DFT results

vdW-DF-cx run on trigonal Pt3Se4Te2 (P3m1) finished: volume = 22.1 A^3/atom
DFT-PBE run on monoclinic TiMg2SiO6 (Cm) finished: formation energy per atom = -2.73 eV per atom